DFT results

A sheet of BP was studied in PET-MAD-S 1.6 (machine-learned potential), where its average two-dimensional elastic modulus E_2D equals 142.4 N/m.

A two-dimensional (2D) nanosheet of B2PN was studied in DFT (PBE), where its average two-dimensional elastic modulus E_2D equals 175.0 N/m.

A two-dimensional (2D) nanosheet of boron nitride was studied in DFT-LDA, where its average two-dimensional elastic modulus E_2D equals 282.8 N/m.

Within PET-MAD-S 1.6 (machine-learned potential), a two-dimensional (2D) nanosheet of ZnAlGaP2I2 is found to have an average two-dimensional elastic modulus E_2D of 25.96 N/m and a mixing enthalpy ΔH_mix with respect to ZnAl2P2I2 and ZnGa2P2I2 in the same 2D structure of -2.646 meV per atom.

A two-dimensional (2D) nanosheet of Ga6Te2SSe3 was studied in PET-MAD-S 1.6 (machine-learned potential), where its average two-dimensional elastic modulus E_2D equals 67.74 N/m.

A two-dimensional (2D) nanosheet of CdPb2Br6 was studied in r2SCAN meta-GGA, where its average two-dimensional elastic modulus E_2D equals 17.91 N/m.

Within DFT (PBEsol), a two-dimensional (2D) nanosheet of Ga6Te3SeS2 is found to have an average two-dimensional elastic modulus E_2D of 65.44 N/m.

Within PET-MAD-S 1.6 (machine-learned potential), a sheet of ZnGa2P2I2 is found to have an average two-dimensional elastic modulus E_2D of 25.39 N/m.

Within PET-OMat-S (machine-learned potential), a sheet of TiS3 is found to have an average two-dimensional elastic modulus E_2D of 88.14 N/m.

Within DFT (PBEsol), a two-dimensional (2D) nanosheet of cadmium bromide is found to have an average two-dimensional elastic modulus E_2D of 25.37 N/m.

A two-dimensional (2D) nanosheet of bismuth triiodide was studied in DFT-LDA, where its average two-dimensional elastic modulus E_2D equals 14.24 N/m.

Within DFT (PBEsol), a two-dimensional (2D) nanosheet of tungsten diselenide is found to have an average two-dimensional elastic modulus E_2D of 125.6 N/m.

Within SevenNet-l3i5 (machine-learned potential), a two-dimensional (2D) nanosheet of chromium(III) chloride is found to have an average two-dimensional elastic modulus E_2D of 35.51 N/m.

Within DFT (PBE), a two-dimensional (2D) nanosheet of AlGa5Se6 is found to have an average two-dimensional elastic modulus E_2D of 66.05 N/m.

Within GFN1-xTB (tight binding), a two-dimensional (2D) nanosheet of B3PN2 is found to have an average two-dimensional elastic modulus E_2D of 198.7 N/m.

Within PET-MAD-S 1.6 (machine-learned potential), a sheet of NbS2 is found to have an average two-dimensional elastic modulus E_2D of 73.66 N/m.

Within PET-MAD-S 1.6+D3(BJ) (machine-learned potential), a two-dimensional (2D) nanosheet of Sn4SeS7 is found to have an average two-dimensional elastic modulus E_2D of 67.76 N/m.

A two-dimensional (2D) nanosheet of AlGa5Se3S3 was studied in r2SCAN meta-GGA, where its average two-dimensional elastic modulus E_2D equals 81.88 N/m.